Calculated properties

| crystal | symmetry | method | volume [Å³/atom] |
|---|---|---|---|
| HfCr2SiC4 | P3m1 | r²SCAN | 11.5 |